Computed values

The initial uptake of MoCl5 after the inhibitor trimethoxy(phenyl)silane (100 Pa; a layer with a one-molecule gap in each cell wherever it stays) on bare TiN(100) versus amorphous SiO2 with 4.1 OH per nm² (precursor at 10 Pa) was studied in transition-state theory on rev-vdW-DF2//r²SCAN+rVV10 (no better than guessing on published processes) (remark: this method missed its lab check on sticking probabilities; first steps on ideal surfaces, not a film's selectivity; one patch of a glass that a learned potential made; the slab has a lower form; this approach missed its lab check on selectivity), where its log10 of the uptake rate on TiN(100) over that on SiO2 (250 °C) equals 2.0, its log10 of the uptake rate on TiN(100) over that on SiO2 (400 °C) equals 2.5 and its log10 of the uptake rate on TiN(100) over that on SiO2 (550 °C) equals 2.8.